Calculated properties

| formula | space group | system | functional | formation energy [eV per atom] |
|---|---|---|---|---|
| CGePb4Sn2 | P3m1, #156 | m/n superlattice, m = 1, n = 1 | PBE | 0.62 |